Computed values

According to MACE-MPA-0+D3(BJ) (machine-learned potential), rhombohedral YSc2In2N5 in R-3m, no. 166 (-2% [1-100] uniaxial strain) has a strain energy per atom of 4.778 meV atom⁻¹ and an axial stress under uniaxial loading (tensile positive) of -6.196 GPa.
At the DFT (PBEsol) level, tetragonal KTi2CP in P4mm, no. 99 (-0.75% biaxial strain parallel to (110)) shows a strain energy per atom of 0.887 meV atom⁻¹ and an average in-plane stress (tensile positive) of -0.889 GPa.
According to rigid-ion Morse (force field), orthorhombic magnesium chromite (MgCr2O4) in Cmc21, no. 36 (-1% [001] uniaxial strain) has a strain energy per atom of 0.963 meV atom⁻¹ and an axial stress under uniaxial loading (tensile positive) of -3.256 GPa.
At the SevenNet-l3i5 (machine-learned potential) level, monoclinic Ti2TaVC4 in C2/m, no. 12 (-4.5% biaxial (001) strain at constant perpendicular cell length) shows a strain energy per atom of 93.21 meV atom⁻¹ and an average in-plane stress (tensile positive) of -35.83 GPa.
At the CHGNet 0.3.0+D3(BJ) (machine-learned potential) level, monoclinic ordered Na0.25Li0.75Ta0.5Nb0.5O3 in Cm, no. 8 (-1.5% biaxial strain parallel to (001)) shows a strain energy per atom of 2.571 meV atom⁻¹ and an average in-plane stress (tensile positive) of -1.695 GPa.
According to DFT (LDA), hexagonal tungsten disulfide (WS2) in P63/mmc, no. 194 (-1.5% biaxial strain parallel to (0001)) has a strain energy per atom of 8.138 meV atom⁻¹ and an average in-plane stress (tensile positive) of -5.034 GPa.
According to DFT (PBEsol), rhombohedral ordered Ga0.6Al0.4As0.8Sb0.2 in R3m, no. 160 (+1.6% biaxial (0001) strain at constant perpendicular cell length) has a strain energy per atom of 5.671 meV atom⁻¹ and an average in-plane stress (tensile positive) of 2.369 GPa.
At the PET-OMat-S (machine-learned potential) level, trigonal Hg6SSe2Te3 in P3m1, no. 156 (shear strain of +3.6% between the [0001] and [1-100] directions) shows a strain energy per atom of 1.570 meV atom⁻¹ and a shear stress σs of 0.423 GPa.
According to MACE-MPA-0 (machine-learned potential), AlBAs2 in I212121 (-3% uniaxial strain along [001]) has a strain energy per atom of 3.211 meV atom⁻¹ and an axial stress under uniaxial loading (tensile positive) of -1.815 GPa.
At the DFT (r2SCAN) level, Ta3VO10 in Amm2 (-0.8% biaxial strain in the (001) plane) shows a strain energy per atom of 1.179 meV atom⁻¹ and an average in-plane stress (tensile positive) of -1.463 GPa.
At the DFT (PBE) level, rhombohedral ordered ZnSn0.5Ge0.5O3 in R3, no. 146 (+1.5% biaxial (0001) strain at constant perpendicular cell length) shows a strain energy per atom of 6.768 meV atom⁻¹ and an average in-plane stress (tensile positive) of 6.457 GPa.
According to DFT (PBE), rhombohedral ordered Mg0.75Zn0.25O in R-3m, no. 166 (+1% strain along [0001], no Poisson relaxation) has a strain energy per atom of 0.885 meV atom⁻¹.